compound  space group  system  functional  remark  energy relative to the Amm2 order with 0% unlike pairs [meV/atom]
Ti6TeS  Amm2  Amm2 order with 67% unlike pairs  HISS+SOC  doubtful: it includes the strain energy of another functional's geometry  11.52